Computed values

At the r2SCAN+rVV10 level, RuO4 adsorbed on bare Cu(111) (coverage 1.14 per nm², intact) shows a shortest bond from adsorbate Ru to surface Cu of 2.65 Å, a shortest bond from adsorbate O to surface Cu of 1.98 Å and a largest-magnitude change in Ru-O bond length on adsorption (signed) of 0.229 Å.